DFT results

| Crystal | Symmetry | Case | Theory | Remark | Result |
|---|---|---|---|---|---|
| VN | No. 187 | one H atom captured by the V monovacancy, H coordinated by 1 N | DFT (r2SCAN) | - | lowest of the three local vibrational mode energies of H (host atoms fixed) 82 meV; second-lowest of the three local vibrational mode energies of H (host atoms fixed) 128 meV; highest of the three localised-mode energies of hydrogen (frozen host) 363 meV |
| TaN | No. 189 | one H atom captured by the N monovacancy, H coordinated by 5 Ta and 2 N | DFT (r2SCAN) | - | lowest of the three local vibrational mode energies of H (host atoms fixed) 67 meV; second-lowest of the three local vibrational mode energies of H (host atoms fixed) 132 meV; highest of the three localised-mode energies of hydrogen (frozen host) 163 meV |
| Al$_3$Ni$_2$ | No. 164 | interstitial hydrogen diffusion, (001) in-plane diffusion, highest-lying saddle configuration, hydrogen neighboured by 3 Ni and 2 Al | DFT (r2SCAN) | - | lower local-mode energy ħω_⊥ of hydrogen transverse to the path (frozen host) 129 meV; upper local-mode energy ħω_⊥ of hydrogen transverse to the path (frozen host) 225 meV |
| Ta2C | P-3m1 | interstitial H, another low site, H next to 6 Ta and 2 C, 2.17 Å from the nearest ideal Ta site | DFT (r2SCAN) | - | lowest of the three local vibrational mode energies of H (host atoms fixed) 80 meV; second-lowest of the three local vibrational mode energies of H (host atoms fixed) 80 meV; highest of the three localised-mode energies of hydrogen (frozen host) 142 meV |
| W | No. 223 | H$_{i}$ center, additional low-lying site, H in 4-fold W coordination, offset by 1.75 Å from the nearest unrelaxed W position | DFT (r2SCAN) | - | lowest of the three local vibrational mode energies of H (host atoms fixed) 148 meV; second-lowest of the three local vibrational mode energies of H (host atoms fixed) 185 meV; highest of the three localised-mode energies of hydrogen (frozen host) 198 meV |
| Ir | No. 225 | one hydrogen atom captured by a single vacancy, H coordinated by 3 Ir | DFT (r2SCAN) | - | lowest of the three local vibrational mode energies of H (host atoms fixed) 99 meV; second-lowest of the three local vibrational mode energies of H (host atoms fixed) 99 meV; highest of the three localised-mode energies of hydrogen (frozen host) 155 meV |
| AlTi$_2$N | No. 194 | one H atom captured by the Al monovacancy, H coordinated by 3 Ti | DFT (r2SCAN) | - | lowest of the three local vibrational mode energies of H (host atoms fixed) 130 meV; second-lowest of the three local vibrational mode energies of H (host atoms fixed) 148 meV; highest of the three localised-mode energies of hydrogen (frozen host) 148 meV |
| Pt | No. 225 | H$_{i}$ center, most stable position, H coordination: 4 Pt | DFT (r2SCAN) | run without spin, though r2SCAN would give the crystal moments | lowest of the three local vibrational mode energies of H (host atoms fixed) 122 meV; second-lowest of the three local vibrational mode energies of H (host atoms fixed) 122 meV; highest of the three localised-mode energies of hydrogen (frozen host) 122 meV |